First-principles data

compound	symmetry	case	method	remark	result
stack of α-In2Se3-type Ga2Se3 (fourfold side down), α-In2Se3-type Ga2Se3 (fourfold side down) and α-In2Se3-type Ga2Se3 (fourfold side up) (bottom to top) in AbBcA BaAcB AcBbA stacking	-	stacking listed bottom to top, anions in uppercase	r2SCAN+rVV10	not checked against measurements	difference in mean electrostatic potential at the atomic sites (layer 2 minus layer 1, counted from the bottom) -1174.9 mV; areal density of electrons transferred upward from layer 1 to layer 2 -2.77 ×10¹² cm⁻²; difference in mean electrostatic potential at the atomic sites (layer 3 minus layer 2, counted from the bottom) -1.2 mV; areal density of electrons transferred upward from layer 2 to layer 3 -0.05 ×10¹² cm⁻²
LaOsGe3	I4mm	r2SCAN structure	LAK	-	specific Sharvin conductance, (001) plane 0.469 ×10¹⁵ S/m²; specific Sharvin conductance, (100) plane 0.318 ×10¹⁵ S/m²; specific Sharvin conductance, (110) plane 0.306 ×10¹⁵ S/m²; specific Sharvin conductance, (101) plane 0.357 ×10¹⁵ S/m²; specific Sharvin conductance, (111) plane 0.330 ×10¹⁵ S/m²
gas-phase dissociation SiMeBr2 → SiMeBr + Br	-	-	PBE0-D3(BJ)//ωB97X-D3(BJ)	not checked against measurements	dissociation energy at 0 K 2.86 eV
wurtzite GaN	-	As incorporated on the Ga sublattice, charge +1, spin 1/2, about C3v symmetry, nucleus: Ga with 4 N at 1.95 Å, 3.03 Å from the atom with the most spin	HSE06	this charge is never the stable one	⁶⁹Ga quadrupole coupling constant 2.39 MHz; asymmetry of the EFG tensor 0.00; Voronoi spin population of the atom 0.003 electrons; s contribution to the site's PAW-sphere spin magnetisation -0.001 electrons; p-orbital spin population in the atom's PAW sphere -0.001 electrons; integrated d spin density inside the atomic PAW sphere 0.001 electrons
α-cristobalite SiO2(101) with 4.9 single silanols per nm²	-	reaction O-Co(C5H5)* + H2O → O-Co(OH)* + CpH (co-reactant's ligand exchange; following O-H* + CoCp2 → O-Co(C5H5)* + CpH; the grafted Co is bonded to one O and one OH of the surface), 1.63 nm² cell	r2SCAN+rVV10	the reference surface isn't in its lowest form; the reference surface relaxed to a lower form	Bader charge of reacting Co (TS) 1.30 e; Bader charge of reacting O (TS) -1.19 e; Bader charge of reacting H (TS) 0.40 e
the gas-phase dissociative electron attachment e⁻ + NH3 → NH2⁻ + H	-	-	PBE0-D3(BJ)//ωB97X-D3(BJ)	not checked against measurements	0 K thermochemical limit for the reaction 3.87 eV
aniline adsorbed on a free monolayer of MoS2	-	associative (non-dissociative) adsorption at 0.72 nm⁻²	HSE06-D3//r2SCAN+rVV10	not checked against measurements	E_slab+ads − E_slab − E_ads,free -0.85 eV
NiSi	Pnma, No. 62	self-supporting film (orientation (001), thickness 1.11 nm), 16 atomic layers thick, Si surface and Ni subsurface layers 0.59 Å apart on each side before relaxation, [010] transport at 300 K, resolved by projection onto atom-centered spheres	r²SCAN	-	fraction of the ballistic conductance carried by layer 13 from the top (Si) 2.1 %; fraction of the ballistic conductance carried by layer 14 from the top (Ni) 10.4 %; fraction of the ballistic conductance carried by layer 15 from the top (Ni) 12.2 %; fraction of the ballistic conductance carried by layer 16 from the top (Si) 4.9 %
one additional O atom incorporated in an amorphous Mo₂C matrix	-	in one cell, at the highest saddle of the easiest endless path, with nearby atoms Mo 2.01, Mo 2.09, Mo 2.11, Mo 2.25, C 2.29, Mo 2.48 Å away, without zero-point energy	RPBE on rescaled r2SCAN geometries	not checked against measurements; for H in metallic glasses such barriers are mostly above the measured ones; a learned potential made the glass	per-atom activation energy of the permeation coefficient with spin-triplet O₂ gas as the reference 0.13 eV; Ea,diff 2.06 eV
h-BN	-	Ce incorporated on the B sublattice	HSE06	not checked against measurements	300 K emission peak width (FWHM) for capture of a CBM electron by the +1 charge state 0.61 eV
aqueous equilibrium [AsO2(OH)2]⁻ + C6H6O2 ⇌ [As(C6H4O2)(OH)4]⁻	-	ligand, in any protonation state: catecholate	ωB97M-V/SMD//B3LYP-D4 with 12 explicit outer waters	not checked against measurements, and ωB97M-V/SMD's mean absolute error on binding constants is 1.8 log units	log Keq at 25 °C -3.0; standard Gibbs free energy of reaction at 25 °C 17.3 kJ mol⁻¹
amorphous Al₂O₃ surface with an OH density of 7.2 nm⁻²	-	reaction O-H* + Ru(tmm)(CO)3 → O-Ru(CO)3(tmm·H)* (Ru(tmm)(CO)3 = tricarbonyl(trimethylenemethane)ruthenium) at a full inhibitor layer of acetylacetone (enol) (bound by Hacac + OH* → C5H7O2* + H2O; 3.6 per nm²), in-plane cell area 1.11 nm²	HSE06-D3(BJ)//r2SCAN+rVV10	not checked against measurements; a surface atom is drawn up, over an unknown barrier; one patch of a glass that a learned potential made; the slab has a lower form	reaction energy from the separated reactants to the adsorbed products 1.90 eV
low-density amorphous structure of InGaZnO₄ at 5.24 grams per cubic centimetre	-	O atom (bonded to 3 In and 1 Zn; 2.85 Å from the defect) at an O vacancy (charge 0; the missing O was bonded to 2 In and 2 Zn; nearest metals In at 2.1 Å, In at 2.1 Å, Zn at 2.5 Å, Zn at 2.6 Å and Ga at 3.7 Å)	r²SCAN	such values missed their lab check; a learned potential made the glass; includes a lasting rearrangement of the glass	¹⁷O NMR quadrupolar coupling parameter C_Q -2.08 MHz; asymmetry ηQ of the quadrupole coupling tensor 0.75
the gas-phase dissociation WEtF5 → WF5 + C2H5	-	-	ωB97M-V//ωB97X-D3(BJ)	not checked against measurements	dissociation energy at 0 K 1.85 eV
hydroxylated monoclinic ZrO2(-111), with 4.5 bridging OH per nm²	-	tetrakis(dimethylamido)hafnium adsorbed on a full inhibitor layer of (dimethylamino)trimethylsilane (bound by SiMe3(NMe2) + H* → SiC3H9* + C2H7N; 3.0 per nm²), less one molecule per cell,, 1.33 nm² cell	transition-state theory on optB88-vdW//r2SCAN+rVV10	not checked against measurements; with estimated vibrations	log10(k_des/s⁻¹) for molecular desorption at 150 °C 12.4
monoclinic HfO2	P21/c	Sc on Hf's site	r2SCAN with HSE06 band edges + a polaron self-interaction correction	a charge may not be stable; such peaks were too low in GaN; this method missed its lab check on levels	emission peak energy for radiative electron capture in charge state 0 3.82 eV
bare Pt(111)	-	Ru atom (in C9H9O3Ru; bonded to 7 C, and to Pt of the surface) of the adsorbed product of the step Ru(dmbd)(CO)3 → C9H9O3Ru* + H* (Ru(dmbd)(CO)3 dissociates at a C-H bond of one of the diene's methyls; dmbd = 2,3-dimethylbutadiene), coverage 0.94 per nm²	r2SCAN ΔSCF on r2SCAN+rVV10 geometries	its lab check passed, but had no case like this; the program warned about the relaxation's electronic state; its calibration, in a metal, may not carry over; the product may have lower forms; less sure for a transition metal in a compound	Ru 3d5/2 BE (vs. EF, one-point calibration to experiment) 280.53 eV
H/Si(100)-(2×1) at 1 ML coverage (one H on each dimerized Si)	-	band of the C-H stretch of CH bonded to two C and Hf (5 modes per cell) at the reacting site after the step Si-H* + HfCp(NMe2)3 → Si-Hf(C5H5)(NMe2)2* + HNMe2, 1.2 nm² per periodic cell	PBEsol	the product may have lower forms	intensity-weighted band center in the harmonic approximation 3138 cm⁻¹
second intermediate state on the reaction path for Ge–Si bond rupture by HF in water-solvated Ge(OH)₃-SiH₃ (cluster model for SiGe)	-	3 further explicit waters, etchant at 1 mol/L, associative path; at this point: with the bond broken and a new group on the center	ωB97M-V/SMD//B3LYP-D4	-	intrinsic atomic orbital (IAO) charge on the Ge center 1.84 e; IAO partial charge of the leaving silicon atom -0.21 e; Ge-F Wiberg bond order (new bond) 0.63
splitting of OsBr(g) into atomic osmium and atomic bromine	-	-	CCSD(T)//ωB97X-D3(BJ)	not checked against measurements; includes a large, rough spin-orbit shift	dissociation energy at 0 K 2.84 eV
amorphous InGaZnO_x (In/Ga/Zn molar ratio 2/1/2)	-	Zn atom (neighbours O at 1.92, 1.94, 2.01 and 2.04 Å; H at 1.75 Å; nearest metal Ga at 2.91 Å; 1.75 Å from the defect) at interstitial H (charge 0; as H on metal; nearest metals Zn at 1.7 Å, Zn at 1.8 Å, In at 2.9 Å, In at 3.3 Å and In at 3.5 Å)	LAK on r2SCAN geometries	a learned potential made the glass; the structure isn't a minimum in HSE06; this form is never the stable one in HSE06	atomic s spin population ρs in the PAW sphere -0.013 electrons; p-orbital spin population in the atom's PAW sphere -0.004 electrons; d contribution to the atomic spin moment inside the PAW sphere 0.101 electrons
gas-phase reaction ZnMeI → ZnI + Me	-	-	a collision-limit estimate on PBE0-D3(BJ)	not checked against measurements	upper bound on log10(k∞/s⁻¹) at 200 °C -14.0; upper bound on log10(k∞/s⁻¹) at 300 °C -8.4; upper bound on log10(k∞/s⁻¹) at 400 °C -4.5
CH₃CHCH₂* → CH₂CHCH₂* + H* step on the Si-terminated PtSi(011) slab (axes b < a < c)	-	-	r2SCAN+rVV10//rev-vdW-DF2	the same calculation in rev-vdW-DF2 missed its lab check; no saddle, as the path falls straight to the products	barrier along the proposed path, relative to the adsorbed reactant 1.21 eV; energy of the highest point on the proposed path relative to the gas-phase reactant -0.85 eV
the gas-phase ion-pair formation e⁻ + GeH2(OH) → GeH2⁺ (as loosely held pieces) + OH⁻ + e⁻	-	-	B2GP-PLYP-D3(BJ)//ωB97X-D3(BJ)	not checked against measurements	0 K thermochemical limit for the reaction 10.20 eV
amorphous Si3N4 with 4.3 NH2 and 4.3 NH per nm²	-	reaction [C2H3O2]* + Mo(cht)(CO)3 → [C2H3O2]Mo(cht)(CO)2* + CO (Mo(cht)(CO)3 = tricarbonyl(cycloheptatriene)molybdenum) at a full inhibitor layer of acetic acid (bound by AcOH + NH2* → C2H3O2* + NH3; 4.3 per nm²), less one molecule per cell,, 1.16 nm² cell, gas at 10 Pa	transition-state theory on ωB97M-V//r2SCAN+rVV10	not checked against measurements; its edge-sharing tetrahedra may be unusually reactive; one patch of a glass that a learned potential made; the separated products may be too high; the slab has a lower form; with estimated vibrations	Ea,des of the gaseous product at 250 °C (Arrhenius) 0.72 eV; base-10 logarithm of the product desorption rate constant in s⁻¹ at 250 °C 6.7
adsorbed Pt cluster of size n = 3 on Ru(0001)	-	most stable cluster geometry obtained, surface reaction not included	PBEsol	the same calculation in r2SCAN+rVV10 missed its lab check; the program warned about an electronic state	E_bind per atom, free-atom reference (positive = stable) 6.14 eV
gaseous InMeCl2	-	name: dichloro(methyl)indium	ωB97M-V//ωB97X-D3(BJ)	not checked against measurements	vertical ionization energy 10.79 eV; IE_ad 9.89 eV; electron affinity (vertical) 0.17 eV; electron affinity (adiabatic) 1.60 eV; vertical photodetachment energy of the anion 2.63 eV
MoP	P-6m2, No. 187	freestanding [2-1-10]-oriented nanowire, 1.58 nm in diameter,, 44 atoms per unit cell, composition Mo₂₂P₂₂, T = 300 K, transport along the wire axis, projected onto atomic spheres	r²SCAN	magnetic here, unlike the bulk, perhaps spuriously; functionals differ widely on its moments; the k-mesh may miscount a channel	G_undercoordinated/G_total (ballistic) 48.0 %
the gas-phase reaction CoMe(CO)4 → CoMe(CO)3 + CO	-	-	ωB97M(2)//PBE0-D3(BJ)	this method missed its lab check; a ground state's spin is unsure	bond dissociation enthalpy, ΔH_298 174.7 kJ mol⁻¹
α-SnO	-	Ta at an interstitial site	r2SCAN+rVV10	the spin is unsure; a lower state may be missing	unpaired electron number in the q = +2 state 1; unpaired electron number in the q = 0 state 1; local magnetic moment on the Ta atom in charge state +2, within its PAW sphere 0.11 μ_B; local magnetic moment on the Ta atom in charge state 0, within its PAW sphere 0.14 μ_B
gaseous TaCl2	-	name: tantalum dichloride	r2SCAN-D4//ωB97X-D3(BJ)	not checked against measurements; a ground state's spin is unsure	vertical ionization energy 8.08 eV; IE_ad 7.70 eV; electron affinity (vertical) 1.18 eV; electron affinity (adiabatic) 1.20 eV; vertical photodetachment energy of the anion 1.25 eV
AlCl adsorbed on W(110)	-	-	rev-vdW-DF2	this method missed its lab check	chemisorption or physisorption energy (negative if bound) -2.82 eV; energy of formation from Al(s), HCl(g) and H₂(g) -2.44 eV